Task: estimate the transition-state theory on optB88-vdW//r²SCAN+rVV10 (no better than guessing on published processes) result for the initial uptake of MoO2Cl2 after the inhibitor ethanol (100 Pa; a layer with a one-molecule gap in each cell wherever it stays) on bare Mo(110) vs. a-TiO₂ (4.1 OH/nm²) (precursor pressure at the surface 10 Pa) (remark: r2SCAN+rVV10 missed its lab check on sticking probabilities; first steps on ideal surfaces, not a film's selectivity; one patch of a glass that a learned potential made; the limits are for a further step that takes 1 s or no time; this approach missed its lab check on selectivity; uptake on Mo(110) is rough).
Answer: lower limit of log10 of the uptake-rate ratio Mo(110)/TiO₂ at 250 °C 0.0 and log10(uptake rate on Mo(110) / uptake rate on TiO₂) at 250 °C, upper limit 3.9